Calculated properties

When AlAuHf (P-6m2) is calculated with GGA-PBEsol (remark: doubtful), the density of states within about 0.4 eV of the Fermi level is 0.489 states/eV per atom.
We ran r2SCAN+SOC on the (10-10) surface of Rh₃Y₂Zr (P-3m1) (8.2 Å thick film) and found that its work function is 2.9 eV.